PBEsol on HSE06 geometries predicts that the P_O defect in α-Al2O3 (space group R-3c) (charge 0, spin 1/2, about C2 symmetry, nucleus: O with 4 Al at 1.81 to 2.12 Å, 2.79 Å from the atom with the most spin, mean of 2 alike) has an isotropic part of the ¹⁷O hyperfine tensor of -5.59 MHz, a ¹⁷O dipolar hyperfine coupling T (A∥ = a_iso + 2T) of -1.98 MHz, a ¹⁷O C_Q of 2.09 MHz and an integrated spin magnetization in the atom's Voronoi volume of 0.011 electrons.
scalar-relativistic MP2 gives an isolated pair of neutral Zr and Ru atoms (lowest electronic state found, relative to the separate atoms) (remark: not checked against measurements; far from CCSD(T), as second order isn't enough) a potential energy of interaction with the atoms 1.8 Å apart of -8.758 eV and a potential energy of interaction with the atoms 2 Å apart of -9.536 eV.
r²SCAN-D4/SMD//B3LYP-D4 with no outer waters gives the aqueous conversion of [Ni(CH2N5)(OH)(H2O)4] (octahedral, triplet, ligand bound by 1 ring N) to [Ni(CH2N5)(OH)(H2O)3] (trigonal bipyramidal, triplet, ligand bound by 1 ring N) (balanced by liquid water; ligand, in any protonation state: 5-aminotetrazolate) (remark: not checked against measurements) a standard Gibbs energy difference (products − reactants) at 25 °C of 16.8 kJ/mol.
rev-vdW-DF2 predicts that the reaction CH3O* → CH3* + O* on Si-terminated C54-TiSi2(111) (remark: not checked against measurements) has a Δ_rE for separately adsorbed species of -0.94 eV.
HSE06 predicts that interstitial Cd in diamond cubic Si (space group Fd-3m) (charge +1, spin 1/2, about Td symmetry, nucleus: Si with 4 Si at 2.34 to 2.47 Å and 1 Cd at 2.54 Å, 2.54 Å from the atom with the most spin, mean of 4 alike) (remark: this charge is never the stable one; probably depends on the cell's size) has an integrated spin magnetization in the atom's Voronoi volume of 0.024 electrons, a s-projected spin magnetization within the atom's PAW sphere of 0.006 electrons, a p-orbital spin population in the atom's PAW sphere of -0.002 electrons and an atomic d spin population ρ_d (PAW sphere) of 0.006 electrons.
HSE06-D3//r²SCAN+rVV10 gives EtOH adsorbed on bare β-Ga2O3(010) (coverage 0.73 per nm², intact) (remark: the surface is metastable, as it has a lower form) an adsorbate binding energy E_b (more negative = stronger binding) of -1.92 eV.
r2SCAN gives fluorine substituting for oxygen in amorphous indium zinc oxide with In:Zn = 1:1 (at an O site originally bonded to In at 2.10 Å, In at 2.14 Å, In at 2.17 Å, In at 2.18 Å, Fermi level at the conduction band minimum, against ½F2 and ½O2) (remark: a learned potential made the glass; not checked against measurements; one site in one model; in a larger cell the conduction band may take its electrons) a charged-state formation energy (q = -1) of 1.48 eV.
HSE06 on r²SCAN+rVV10 geometries gives a free-standing (001) slab of polar orthorhombic (Pca21) ZrO2 with 6 cation layers (polar axis c, with 1 × (O replaced by N on the positive face and H⁺ added on the negative face) per 27 Å² cell) (remark: not checked against measurements) a γ_surf (mean of both faces, relative to the crystal and free NH3 and H2O at 0 K) of 2.15 J/m2, a relative energy ΔE with the bulk m-phase (P21/c) and isolated NH3 and H2O at 0 K as reference states of 659.9 meV per cation and a total energy of the corresponding bulk phase relative to the bulk m-phase (P21/c) of 62.7 meV per cation.
PBEsol predicts that a free-standing 0.42 nm thick (110) film of Pt (space group Fm-3m) (3 atomic layers) (remark: this method missed its lab check on elements' work functions) has a work function Φ of 5.30 eV.
rev-vdW-DF2 predicts that the I_Si defect 0.4 Å beneath the Sc-terminated (010) surface of ScSi (axes c < a < b, I relaxes off the site) (remark: this method missed its lab check on pure metals; run without spin, though it may be magnetic) has an incorporation energy of I in place of Si (I supplied by gaseous HI minus ½ H2, displaced atom going to crystalline Si) of -1.59 eV and an E_segr from a like site at 5.4 Å depth to this site (negative if exothermic) of -3.50 eV.
ωB97M(2) with measured sublimation enthalpies and rev-vdW-DF2's formation energy of the solid gives the reaction 3 Al(CH3CH(CH2)CH3)3(g) + RhF6(g) → RhAl(s) + 2 AlF3(g) + 9 CH3C(CH2)CH3(g) + 9/2 H2(g) (remark: the same calculation in ωB97M-V missed its lab check) an enthalpy change of the reaction at 298 K of -13.36 eV.
HSE06 gives the Si_N defect in β-Si3N4 (charge 0, spin 1/2, on the N site with 3 Si at a mean 1.73 Å, about C3h symmetry, nucleus: N with 3 Si at 1.73 Å, 5.78 Å from the atom with the most spin, mean of 2 alike) (remark: this charge is never the stable one) a ¹⁴N HFC principal value A_ii (lowest in magnitude) of 0.33 MHz, a nitrogen-14 hyperfine interaction tensor eigenvalue with the middle absolute value of 0.33 MHz, a largest-magnitude principal component of the nitrogen-14 hyperfine interaction of 1.00 MHz and a core spin-polarisation contribution to the ¹⁴N Fermi contact term of -0.18 MHz.
r2SCAN gives a vacancy of W in 2H-WSe2 (space group P63/mmc) (2H polytype, at the measured lattice, charge 0) (remark: such values missed their lab check, which had only other elements; the ground state's spin is unsure) a mean Se 3d BE shift vs. defect-free bulk in the initial-state approximation (4 atoms 2.5 Å from the defect centre, lower-valued of 2 groups at this distance) of -0.54 eV, a mean Se 3d BE shift vs. defect-free bulk in the initial-state approximation (2 atoms 2.5 Å from the defect centre, higher-valued of 2 groups at this distance) of -0.46 eV, an initial-state W 4f BE shift vs. the perfect crystal (avg. of 6 atoms, 3.3 Å from defect center) of 0.21 eV and an initial-state Se 3d BE shift vs. the perfect crystal (avg. of 4 atoms, 4.1 Å from defect center) of 0.10 eV.
r²SCAN + SOC predicts that ZrCd (space group P4/nmm) (r2SCAN structure) has a G/A (ballistic) across (001) of 0.363 ×10¹⁵ S/m², a G/A (ballistic) across (100) of 0.593 ×10¹⁵ S/m², a G/A (ballistic) across (110) of 0.630 ×10¹⁵ S/m², a G/A (ballistic) across (101) of 0.584 ×10¹⁵ S/m² and a G/A (ballistic) across (111) of 0.626 ×10¹⁵ S/m².
transition-state theory on rev-vdW-DF2//r²SCAN+rVV10 gives MoO2Cl2 adsorbed on a full inhibitor layer of aniline (bound by aniline → C6H6N* + ½ H2; 4.5 per nm²), less one molecule per cell, on clean (100) surface of TiN (1.78 nm² cell, gas at 10 Pa) (remark: not checked against measurements; with estimated vibrations) a log10 θ_eq of the intact molecule at 400 °C, neglecting reactions of 0.0.
PBE0-D3(BJ)//ωB97X-D3(BJ) gives the gas-phase dissociative ionization e⁻ + BCl3(NCMe) → BCl2(NCMe) + Cl⁺ + 2 e⁻ (NCMe: acetonitrile) (remark: not checked against measurements) a thermochemical threshold at 0 K of 16.46 eV.
r2SCAN gives F on O's site in a stack of orthorhombic Hf0.5Zr0.5O2 between W(001) electrodes with 6.0 more O per nm² (8.9 Å from the electrode's outer plane at interface 2, in the orthorhombic Hf0.5Zr0.5O2, at a site bonded to 2 Hf + 1 Zr, 7.5×10¹³ per cm²) (remark: one site in one model; not checked against measurements) an E_f at the electrode's E_F (F2 and O2 molecule references) of -0.12 eV.
transition-state theory on optB88-vdW//r²SCAN+rVV10 gives the reaction Ru(dmbd)(CO)3 → Ru(dmbd)(CO)2* + CO* (Ru(dmbd)(CO)3 = tricarbonyl(2,3-dimethylbutadiene)ruthenium) at a full inhibitor layer of butanethiol (bound by BuSH → C4H9S* + ½ H2; 6.1 per nm²) on clean Cu(111) (1.48 nm² cell, gas at 10 Pa) (remark: not checked against measurements; a surface atom is drawn up, over an unknown barrier; from a constrained structure, not a true saddle; with estimated vibrations) a k_B T² d ln k/dT for the reaction from the adsorbed state at 250 °C of 4.40 eV, a log10 of the rate constant from the adsorbed state in s⁻¹ at 250 °C of -31.3 and a decadic logarithm of the reaction probability per incident molecule at 250 °C of -45.2.
r2SCAN predicts that an O atom (bonded to 3 In and 1 Ga; 3.03 Å from the defect) at an O vacancy (charge 0; the missing O was bonded to 3 In; nearest metals In at 1.9 Å, In at 1.9 Å, In at 2.0 Å, Ga at 3.5 Å and In at 3.8 Å) in amorphous oxide with a metal composition of In:Ga:Zn = 3:1:1 (remark: not checked against measurements; a learned potential made the glass; with the core hole its sign may differ) has an initial-state ΔBE(O 1s) vs. the O mean in the defect-free film of 0.49 eV and an O 1s BE shift (initial state only, same atom, defective minus pristine) of 0.08 eV.
RPBE//rev-vdW-DF2 predicts that hydrogen adatom on CN-precovered ruthenium (0001) (2.5 × 10¹⁴ CN per cm²) (1.59 nm² cell) (remark: the same calculation in rev-vdW-DF2 missed its lab check on clean surfaces; the clean surface's cell may differ in width) has a change in adsorption energy relative to the clean surface (positive = weaker binding) of 0.04 eV.
scalar-relativistic PBE0 predicts that an isolated neutral Ru–Rh atom pair (lowest electronic state found, relative to the separate atoms) (remark: not checked against measurements) has a potential energy of interaction with the atoms 0.7 Å apart of 944.3 eV, a potential energy of interaction with the atoms 0.8 Å apart of 543.1 eV, a potential energy of interaction with the atoms 0.9 Å apart of 316.2 eV, a potential energy of interaction with the atoms 1 Å apart of 187.7 eV, a potential energy of interaction with the atoms 1.1 Å apart of 112.0 eV and a potential energy of interaction with the atoms 1.2 Å apart of 66.44 eV.
r2SCAN predicts that the 11 O atoms (those within 4 Å of the defect) at an O vacancy (charge 0; the missing O was bonded to 1 In, 1 Ga and 2 Zn; nearest metals Zn at 1.5 Å, Ga at 2.0 Å, Zn at 2.3 Å, In at 2.9 Å and Ga at 3.3 Å) in InGaZnO4 (amorphous) (remark: not checked against measurements; a learned potential made the glass) has an average O 1s XPS binding-energy shift (initial-state approximation, referenced to the same atoms without the defect) of 0.09 eV.
r²SCAN on r²SCAN+rVV10 geometries gives a surface Ru atom (bonded to 6 Al and 4 Ru, and to F of the adsorbate; 0.1 Å above the adsorbate-free surface's top heavy atom) beside reacted SiMe3F (split into C2H6FSi (on Ru) and CH3 (on Ru)) on bare RuAl (110) substrate (coverage 1.00 per nm²) (remark: other products may be lower) a ground-state QTAIM charge of Ru of -1.62 e and a Ru Bader charge (core-hole state, incl. hole charge) of -1.46 e.
LAK on r²SCAN geometries predicts that an O atom (bonded to 1 In and 2 Ga; 2.39 Å from the defect) at interstitial H (charge -1; as a hydroxyl; nearest metals Ga at 2.4 Å, Ga at 2.4 Å, In at 2.5 Å, In at 2.6 Å and Ga at 3.0 Å) in amorphous In-Ga oxide (In:Ga = 1:5) (remark: such values missed their lab check; a learned potential made the glass; metals trap two of the electrons, and in HSE06 such forms are almost never as stable as charge +1) has a ¹⁷O quadrupolar coupling constant C_Q of 6.08 MHz.
HSE06 (partly with r²SCAN force constants) + T-matrix and Boltzmann transport predicts that the Fe_C defect in β-SiC (charge +2, 2 unpaired electrons, Fe relaxed off the site, like an interstitial beside a vacancy, no free-carrier scattering) (remark: the same calculation in r2SCAN missed its lab check on dopants that give free carriers; the defect's scattering is probably a little low; leaves out scattering by the defect's spin or reorientation; may not be converged in the phonon mesh; from a small supercell, whose images affect the defect strongly) has a phonon thermal conductivity at 300 K and a defect density of 1 × 10¹⁷ cm⁻³ of 538 W/mK, a lattice thermal conductivity κ_L (300 K, 1e18 defects/cm³) of 509 W/mK, a κ_L at 300 K with 1 × 10¹⁹ defects/cm³ of 385 W/mK and a κ_latt(300 K) at a defect concentration of 1×10²⁰ cm⁻³ of 198 W/mK.
r²SCAN + a Boltzmann size-effect model predicts that tetragonal YC2 ((110) top surface, current in that plane and perpendicular to [1-11], single crystal with fully diffuse surfaces) (remark: not checked against measurements; its bulk resistivity comes from a calculation that missed its lab check) has an electrical resistivity as a 5 nm thin film at 295 K of 21.1 μΩ-cm, an electrical resistivity as a 10 nm thin film at 295 K of 17.7 μΩ-cm and an electrical resistivity as a 20 nm thin film at 295 K of 16.0 μΩ-cm.
r2SCAN gives cleavage along the (100) plane of Mo (space group Im-3m) (cut between atomic planes 1.58 Å apart, reconstructed in a cell of 4.46 × 4.46 Å) (remark: not checked against measurements; r2SCAN probably overstates the clean faces' magnetism) a Griffith work of fracture after relaxation (both fracture surfaces together, lowest-energy structure identified by r2SCAN) of 6.84 J/m2.
HSE06+rVV10 on r²SCAN+rVV10 geometries predicts that lone tantalum adatom on suspended monolayer 1H-MoS2 with one Mo vacancy and its entire first S coordination shell of six atoms also vacant (remark: the same calculation in r2SCAN+rVV10 missed its lab check; the empty opening is metastable) has an E_sheet + E_free atom − E_sheet+atom at the most stable site of 9.42 eV, a transition-state energy for penetration relative to the free atom of -8.86 eV, a most favorable site energy, adatom on the perfect sheet as reference of -6.50 eV and an energy at the through-sheet saddle point with respect to an adatom on the defect-free sheet of -5.93 eV.
RPBE on rescaled rev-vdW-DF2 geometries predicts that Ge in place of one Mo atom 2.4 Å below the Si-terminated hexagonal MoSi2(10-11) surface (remark: the same calculation in rev-vdW-DF2 missed its lab check on pure metals; metastable, as a structure with a displaced host atom lies over 1 eV lower) has a substitutional formation energy E_form (Ge supplied by solid germanium, Mo removed to solid molybdenum) of 3.72 eV and an E_segr from a like site at 4.6 Å depth to this site (negative if exothermic) of -0.84 eV.
HSE06 on r²SCAN geometries gives an O atom (neighbours Ga at 1.85 Å (which has 4 O), Ga at 1.85 Å (4 O), Ga at 1.95 Å (4 O); 2.75 Å from the defect) at an O vacancy (charge +1; the missing O was bonded to 3 Ga; nearest metals Ga at 1.8 Å, Ga at 1.9 Å, Ga at 2.7 Å, Ga at 3.4 Å and Zn at 3.4 Å) in amorphous gallium zinc oxide with an atomic Ga:Zn ratio of 2:1 (remark: a learned potential made the glass; this form is never the stable one in HSE06) a s-projected atomic spin population (PAW sphere) of 0.009 electrons and a p-orbital spin population in the atom's PAW sphere of 0.037 electrons.
scalar-relativistic ωB97M-V gives a pair of neutral Xe atoms in vacuum (lowest electronic state found, relative to the separate atoms) (remark: the same calculation in r2SCAN missed its lab check on noble gases' repulsion below 80 eV) a potential energy of interaction with the atoms 2.4 Å apart of 5.918 eV, a potential energy of interaction with the atoms 2.6 Å apart of 3.342 eV, a potential energy of interaction with the atoms 2.8 Å apart of 1.843 eV, a potential energy of interaction with the atoms 3 Å apart of 0.983 eV, a potential energy of interaction with the atoms 3.25 Å apart of 0.418 eV and a potential energy of interaction with the atoms 3.5 Å apart of 0.155 eV.
HSE06+rVV10 on r²SCAN+rVV10 geometries gives one Ti atom on a free-standing 1H-WS2 sheet with an isolated W vacancy (where it lands, in a periodic sheet of 80 atoms) (remark: the spin state depends on the k-mesh) a top filled electronic level, measured from the vacuum level on the side where the atom sits of -6.07 eV and a LUMO energy referenced to vacuum at the atom-bearing face of -5.54 eV.